First-principles data

InGaAlN3 [P21] by PBE → theoretical smallest direct gap 1.588 eV
Pb2BiNbO6 [I4/m] by r2SCAN → formation energy -1.83 eV per atom